DFT results

bare Pt(111) surface, recoil ejection of Pt from the surface, outward impulse perpendicular to the surface on the uppermost Pt atom with 9 Pt–Pt bonds to the slab, recoil energy 7.781 eV, 0 K cell of area 0.80 nm², single simulation
functional: r²SCAN molecular dynamics
largest force drawing Pt back toward the surface: 2.96 eV/Å
upward shift of the platinum atom where the force is largest: 1.74 Å
θ_exit (from the surface normal, as the Pt comes clear): 1 deg
E_∥ of Pt as it clears the surface: 0.00 eV
E_kin of the slab at the instant the ejected Pt clears the surface: 0.33 eV
displacement of the most displaced slab atom as the platinum atom clears the surface: 0.27 Å